Compound & Case & Method & Remark & Oxygen-17 quadrupolar coupling C_Q [MHz] \\
\hline
amorphous In-Ga-Zn oxide (In:Ga:Zn = 3:1:2) & O atom (bonded to 3 In and 1 Zn; 3.64 Å from the defect) at an O vacancy (charge +2; the missing O was bonded to 1 In, 1 Ga and 1 Zn; nearest metals Zn at 1.8 Å, Ga at 2.0 Å, In at 2.6 Å, In at 3.3 Å and In at 3.4 Å) & LAK on r²SCAN geometries & such values missed their lab check; a learned potential made the glass; the structure isn't a minimum in HSE06 & 1.49 \\